First-principles data

At the PBEsol level, the (0001) surface of Co3Ga2Al2 [R-3m] (19.2 Å film) shows a density of electronic states g(E) within roughly 0.2 eV on either side of the Fermi level of 0.755 states/eV per atom.
At the r²SCAN level, Ni₅Ir [Amm2] shows a ΔEf of 0.05 eV atom⁻¹.
At the HSE06 level, the (101̄0) face of SnMn [P6/mmm] (7.7 Å thick) (remark: doubtful: it includes the strain energy of another functional's geometry) shows a surface energy σ of 0.56 J/m^2.
According to HSE06, Cu₄Pt₅Co [P4/mmm] has a density of electronic states g(E) within roughly 0.2 eV on either side of the Fermi level of 0.372 states/eV per atom, a spin polarization around the Fermi energy of -9.00 % and a largest local magnetic moment (spin contribution) of 2.420 μB.